Simulation summary

Ag4Ta2AsPO12 (P1) | HSE12s (remark: doubtful: it includes the strain energy of another functional's geometry) | energy of mixing from Ag2TaAsO6 and Ag2TaPO6 in the P-1 structure: 3.094 meV/atom